Calculated properties

1. palladium copper germanide (Pd6Cu2Ge) [P-62m], neutral oxygen interstitial defect, supercell size: 27 atoms: PBEsol DOS near E_F (about ±0.4 eV) 0.646 states/eV per atom
2. scandium germanide (Sc5Ge3) [P63/mcm]: rev-vdW-DF2 DOS near E_F (about ±0.4 eV) 0.685 states/eV per atom
3. Pd5AgSi [P4/mmm]: HISS DOS near E_F (about ±0.4 eV) 0.232 states/eV per atom
4. intermetallic PdIn2 [I4/mcm], neutral palladium vacancy, supercell size: 24 atoms: HSE06 DOS near E_F (about ±0.4 eV) 0.367 states/eV per atom